Calculated properties

formula	case	method	remark	harmonic vibrational frequency [cm-1]
α-cristobalite SiO2(101) with 4.9 single silanols per nm²	loss peak (mostly the scissor of OH2 bonded to Y) in the infrared difference spectrum (after less before, reacting groups only, field normal to the surface, 20 cm-1 line width) of the step Y-O-H* + HfCl4 → Y-O-HfCl3* + HCl (earlier: YCp3 binds at O-H and loses Cp as CpH, then H2O replaces the grafted group's Cp with OH, releasing CpH (twice)), 1.6 nm² cell	r2SCAN+rVV10	such values missed their lab check in r2SCAN+rVV10; one OH had gained or lost an atom beforehand, which the equation doesn't show; noisy force constants; the product may have lower forms	1585